* MgZrSe₂ in P6₃/mmc, No. 194, (101̄0)-oriented surface, film 9.6 angstroms in thickness: HISS (remark: doubtful: it includes the strain energy of another functional's geometry) surface energy 1.13 J/m²
* Ti₅Ni₃ in P4/mmm, No. 123, (110)-oriented surface, film 6.3 angstroms in thickness: HISS (remark: doubtful: it includes the strain energy of another functional's geometry) surface energy 2.04 J/m²
* RuPt₅Pd₄ in P4/mmm, No. 123, (110)-oriented surface, film 3.9 angstroms in thickness: HSE12s (remark: doubtful: it includes the strain energy of another functional's geometry) surface energy 1.91 J/m²
* RbCl₂ in I4/mmm, No. 139, (100)-oriented surface, film 4.5 angstroms in thickness: LDA (remark: doubtful: it includes the strain energy of another functional's geometry) surface energy 0.22 J/m²
* Ra₂YMoO₆ in Fm3̄m, No. 225, (110)-oriented surface, film 11.9 angstroms in thickness: HISS (remark: doubtful: it includes the strain energy of another functional's geometry) surface energy 1.09 J/m²
* Fe₂GeO₅ in Cmcm, No. 63, (001)-oriented surface, film 14.2 angstroms in thickness: HSE (remark: doubtful: it includes the strain energy of another functional's geometry) surface energy 1.47 J/m²
* InGa2N2As in P3m1, (11-20) surface, 7.1 Å film: GGA-PBEsol surface energy 0.63 J/m²
* Ti₂Rh₄Ni₂B in I4/mmm, No. 139, (101)-oriented surface, film 17.7 angstroms in thickness: vdW-DF2 (remark: doubtful: it includes the strain energy of another functional's geometry) surface energy 1.69 J/m²
* Au4Ag5 in I4/mmm, (110) surface, 18.3 Å film: GGA-PBEsol surface energy 1.09 J/m²
* TiMn₂Ga₅ in I4/mmm, No. 139, (100)-oriented surface, film 7.6 angstroms in thickness: HSE (remark: doubtful: it includes the strain energy of another functional's geometry) surface energy 1.12 J/m²
* AgAl₃ in P4/nmm, No. 129, (110)-oriented surface, film 6.1 angstroms in thickness: r2SCAN+SOC (remark: doubtful: it includes the strain energy of another functional's geometry) surface energy 1.06 J/m²
* Sn₅As₄P in I4/mmm, No. 139, (100)-oriented surface, film 4.0 angstroms in thickness: HISS (remark: doubtful: it includes the strain energy of another functional's geometry) surface energy 0.31 J/m²